Simulation summary

KNaPaI₆ (P3̄1c, trigonal)
functional: r2SCAN+rVV10
E_VBM − E_VBM(opposite spin): 1.55 eV
opposite-spin conduction band edge above the CBM: 0.50 eV

MnCo₂ (I4/mmm, tetragonal)
functional: r²SCAN
wavelength of the dip in reflectivity: 500 nm
dip reflectivity R_dip: 51 %

Pd₈SiSb₂ (C2/m, monoclinic)
functional: r²SCAN
product of resistivity and electron mean free path along the least favourable axis: 31.6 ×10⁻¹⁶ Ω m²

MgIrCuIn (F-43m)
functional: r²SCAN
DOS at E_F: 0.39 per eV per atom